According to PET-OMat-S (machine-learned potential), Hg2CdMgSe4 in #121 has a GH of 15.11 GPa, an isotropic Young's modulus in the Voigt–Reuss–Hill (VRH) scheme of 40.61 GPa, a C11 of 55.25 GPa, a C12 of 37.88 GPa, a C13 of 37.56 GPa and a C33 of 54.23 GPa.

According to r2SCAN, Zn at the Ga position (Zn_Ga) (site 1 of 5) in Ga5In2P7 in #8 (1 out of 10) has an a-axis lattice constant of 13.08 Å, a b lattice parameter of 3.906 Å, a unit-cell parameter c of 11.93 Å, a doped-site bond distance d_avg, averaged over the 4 nearest neighbours of 2.367 Å and a change in cell volume per atom of -0.272 %.

According to r2SCAN+rVV10, a neutral I-site vacancy (V_I) in ZrCs2Br5I in #107 (36-atom cell, μi = μi(pure element)) has a formation enthalpy of 2.97 eV.

According to r2SCAN, the (10-10) surface of Sc3RhPd2Ga3 in P-62m (6.3 Å film) has an avg. NN distance rNN of 2.603 Å, a geometric slab thickness excluding atomic radii of 4.544 Å and a smallest interatomic separation of 2.545 Å.